{"compound": "[VF(H2O)5]²⁺(aq) ⇌ [VF(OH)(H2O)4]⁺(aq) + H⁺(aq)", "method": "PBE0-D3(BJ)/SMD//B3LYP-D4 with 12 explicit outer waters", "remark": "the same calculation in ωB97M-V/SMD missed its lab check; the method's mean absolute error on like measurements is 2.2 log units", "pKa at 25 °C": 1.1}